First-principles data

compound  symmetry  system  theory  remark  average ε∞  directionally averaged long-wavelength refractive index
BaLiAgGeSe4  I-4  +1% uniaxial strain along [001]  DFT (PBEsol)  doubtful  7.156  2.675